Simulation summary

crystal & space group & system & method & remark & result \\
\hline
Mg atom dissolved interstitially in amorphous Zn2SiO4 & - & net charge 0, mean of per-cell minimum-energy sites & PBEsol on r2SCAN geometries & not checked against measurements; a learned potential made the glass; charge or spin leaves the guest in some cells & E_sol vs. bulk Mg -2.38 eV; insertion energy relative to an isolated Mg atom -4.09 eV \\
Ni3Si (trinickel silicide) & Pm-3m & Al incorporated on the Ni sublattice, chemical-potential range limited by precipitation of the pure elements or by vacancies forming spontaneously, without other compounds as competing phases & optB86b-vdW on r2SCAN geometries & not checked against measurements & Al impurity formation energy in the Ni-rich limit, referenced to bulk Al -0.45 eV; Al impurity formation energy in the Si-rich limit, referenced to bulk Al -1.05 eV \\
Ti2AlN & P6_3/mmc & C in an interstitial position, most stable, C-for-N kick-out, C surrounded by 6 Ti, host N relaxed off lattice sites, μ_C from CH4 with loss of H2 & r²SCAN & not checked against measurements; the lowest interstitial has a host atom off its site, which may take a high barrier to reach; in the undisturbed crystal it would dissolve less, bind to vacancies more strongly and perhaps move faster & energy of solution ΔE_sol (ZPE not included) 1.70 eV; E_sol (with ZPE) 1.15 eV \\
IrSi (iridium monosilicide) & Pnma & Ta incorporated on the Si sublattice & r²SCAN & not checked against measurements & solution energy of Ta relative to bulk Ta and bulk Si 1.19 eV \\
TaN (tantalum(III) nitride) & P-62m & Be incorporated on the Ta sublattice, most stable of the symmetry-inequivalent sites, chemical-potential limits from the pure elements or the onset of spontaneous vacancies, other compounds neglected & optB86b-vdW on r2SCAN geometries & not checked against measurements; may not be converged with the cell's size & Be impurity formation energy in the Ta-rich limit, referenced to bulk Be 2.06 eV; Be impurity formation energy in the N-rich limit, referenced to bulk Be -0.62 eV \\
NbC (columbium carbide) & Fm-3m & Rh in an interstitial position & RPBE on r2SCAN geometries & not checked against measurements; the ideal crystal is unstable in this method & Rh defect formation energy (reference: elemental bulk Rh) 6.75 eV \\
NbAl3 (niobium trialuminide) & I4/mmm & Cl in an interstitial position, preferred site, Cl chemical potential from Cl2(g) & RPBE on rescaled r2SCAN geometries & not checked against measurements & energy of solution ΔE_sol (ZPE not included) 5.15 eV; solution energy E_sol with r²SCAN ZPE 5.19 eV \\
Ta4N5 & I4/m & Bi in an interstitial position & r²SCAN & not checked against measurements; it pushes an atom of Ta off its site & Bi defect formation energy (reference: elemental bulk Bi) 7.89 eV \\
RuSi (ruthenium monosilicide) & Pm-3m & K incorporated on the Ru sublattice & RPBE on r2SCAN geometries & not checked against measurements; may not be converged with the cell's size & solution energy of K relative to bulk K and bulk Ru 7.63 eV \\
extra Co atom in amorphous SiOₓ with x = 1.5 & - & net charge 0, mean of per-cell minimum-energy sites & PBEsol on r2SCAN geometries & not checked against measurements; the glass is a bond-switching model & E_sol vs. bulk Co 2.08 eV; insertion energy relative to an isolated Co atom -3.74 eV \\
Na atom dissolved interstitially in amorphous Ti35Al15N50 & - & largest interstitial voids as initial sites, relaxed, arithmetic mean over sites & RPBE on r2SCAN geometries & not checked against measurements; a learned potential made the glass; the glass settled further at some sites & E_sol vs. bulk Na 0.71 eV \\
NbB2 (niobium diboride) & P6/mmm & Ta incorporated on the Nb sublattice & PBEsol on r2SCAN geometries & not checked against measurements & solution energy of Ta relative to bulk Ta and bulk Nb 0.18 eV \\